Computed values

O at the As position (OAs) in cubic AlAs (lowest-energy configuration for each charge state) was studied in DD-r2SCAN (remark: not checked against measurements), where its (1+/0) thermodynamic transition level above the valence band edge equals 1.46 eV, its ∂(ε(+1/0) − E_VBM)/∂P equals -13 meV/GPa and its pressure coefficient of the depth of the (+1/0) charge transition level below the conduction band edge equals -5 meV/GPa. Within r2SCAN+rVV10, a C atom (in C2H6N; bonded to 3 H and N; C-N 1.47 Å; one of 2 alike) of reacted Sn(NMe2)4 (split into C4H12N2Sn (with no bond to the surface), C2H6N (on Si) and C3H9N (with CH3 from the slab, with no bond to the surface)) on low-cristobalite SiO2 (101) facet carrying trimethylsilyloxy groups at 2.4/nm² and OH at 2.4/nm² (0.61 nm⁻² coverage) (remark: one of several forms of this termination; other products may be lower) is found to have a min. C-H bond distance of 1.09 Å, a maximum C–H bond length of 1.10 Å and a perpendicular height above the outermost heavy atom of the adsorbate-free substrate of -1.1 Å. Within ωB97M-V//ωB97X-D3(BJ), the gas-phase dissociative electron attachment e⁻ + AlMe(NEt2) → Al(NEt2) + CH3⁻ (remark: not checked against measurements) is found to have a thermochemical onset at 0 K of 1.49 eV. Within ωB97M-V//ωB97X-D3(BJ), gaseous Mo(O)H2 (name: dihydridooxomolybdenum) is found to have a multiplicity of the electronic ground state of 3.